Simulation summary

r²SCAN molecular dynamics predicts that one impact of a neutral 8 eV He atom on bare W(100) (incident along the normal, on a line that passes 1.08 Å from W at the top and 1.44 Å from W 1.5 Å below the top, slab at 0 K) (remark: one trajectory, not a mean) has a greatest depth of the He (below the host's highest atom, negative above it) of -0.28 Å, a closest approach of the projectile to any W atom of 1.40 Å and a greatest recoil energy of any of the slab's W atoms of 0.18 eV.